When Y₂Al₃Ge₂ in C2/m is calculated with r2SCAN meta-GGA, the field gradient Vzz (Y) is -2.27 ×10²¹ V/m², the field gradient's asymmetry (Y) is 0.62, the field gradient Vzz (Ge) is 7.69 ×10²¹ V/m², the field gradient's asymmetry (Ge) is 0.43, the quadrupole coupling size (Ge) is 36.5 MHz and the highest NQR line (Ge) is 5.99 MHz.